r²SCAN gives TlAgNaPO4 (space group I-4) a calculated Eg of 2.94 eV.
MS2 gives TaTi5Sb2 (space group P-4m2) (+2% uniaxial strain parallel to [001]) a calculated Eg of 0.00 eV.
r²SCAN gives MnMgF6 (space group R-3) (pressure: 10 GPa) a calculated Eg of 3.34 eV.
HSE06 gives VTlCsF2Br4 (space group I-4m2) a calculated Eg of 2.61 eV.
HSEsol predicts that PdCo (space group Pnma) has a calculated Eg of 0.00 eV. Measurements on Pd0.5Co0.5 (alloy) find a band gap of 0 eV (metallic, no gap).
HSE06 predicts that AgAu3In (space group C2/c) has a calculated Eg of 0.00 eV.
HSE06 predicts that orthorhombic perovskite magnesium metatitanate has a calculated Eg of 3.96 eV. In experiments on MgTiO3 (R-3), the band gap is 3.7 eV (298 K).
PBE0 predicts that Mg3S2Te (space group P-3m1) (-2% uniaxial strain parallel to [11-20]) has a calculated Eg of 1.34 eV.
PBEsol+SOC gives Mn2Ge (space group P63/mmc) (-3% uniaxial strain parallel to [0001]) a calculated Eg of 0.00 eV.
r²SCAN predicts that elemental silicon (space group Pm-3m) (ε_biax = +1.5% in the (001) plane) has a calculated Eg of 0.00 eV. In experiments on unstrained Si (cubic, Fd-3m), the band gap is 1.12 eV (298 K).
GW (G₀W₀@PBE) gives scheelite calcium tungsten oxide a calculated Eg of 6.07 eV.
HSE06+D3(BJ) predicts that sulfuric anhydride (space group P-421c) (pressure: 2 GPa) has a calculated Eg of 7.65 eV.